Calculated properties

Ga5In2P5As2 (space group Cm, no. 8), Ge_As (site 2 of 2), 1 in 6 by PET-OMAD-S+D3(BJ) (machine-learned potential) => substitution energy 1.10 eV
B2 NiAl (space group Pm-3m), (110) surface, 8.2 Å film by DFT-PBE => mean distance to the nearest neighbour 2.459 Å, distance between the film's outermost nuclei 6.284 Å, shortest distance between two atoms 2.417 Å
GaIn3SeS3, freestanding sheet by DFT (LDA) (remark: doubtful) => ionization energy 6.49 eV
WTiSe4 (space group P-6m2), neutral Se vacancy (next to 3 W), 24-atom cell by rev-vdW-DF2 => mean outward shift of the defect site's first shell of neighbours -0.063 Å, largest shift of a host atom 0.076 Å
ZnMgSe2 (11-20) (space group P3m1, no. 156), 6.1 Å film by PBE+D4 => electron affinity 3.39 eV
SnGe4 (space group C2/m, no. 12), neutral H_i, 30-atom cell by DFT-PBE (remark: doubtful) => density of states within about 0.4 eV of the Fermi level 0.137 states/eV per atom
FeCu (11-20) (space group R-3m, no. 166), 8.7 Å film by CHGNet 0.3.0 (machine-learned potential) => surface energy 1.44 J/m²
RuC2 (100) (space group Pmmn, no. 59), 6.4 Å film by DFT (r2SCAN) => surface energy 3.16 J/m²
PdNaCsI2Br4 (space group I-4m2, no. 119) by HSE06+D3(BJ) (remark: doubtful: the k-points may have missed a band edge, or a crossing of bands) => theoretical band gap 1.35 eV
SiH (space group P-3m1, no. 164), freestanding sheet, 4 layers by r²SCAN+rVV10 => ionization energy 5.30 eV
NbVO4 (110) (space group I41md, no. 109), 7.0 Å film by DFT-PBEsol => work function 5.28 eV
CaGeSi (space group Cm, no. 8), Ga_Si, 1 in 12 by PET-MAD-S 1.6 (machine-learned potential) => substitution energy 0.02 eV